Computed values

compound, symmetry, functional, net magnetization [μ_B/atom]
TlSnSbSe3, "P3m1, No. 156", r²SCAN+rVV10, 0.0
Ti2TlC, P63/mmc, r²SCAN+rVV10, 0.0
V2WO6, "P-31m, No. 162", r²SCAN+rVV10, 0.4
La2YWN5, "Fmmm, No. 69", r²SCAN+rVV10, 0.0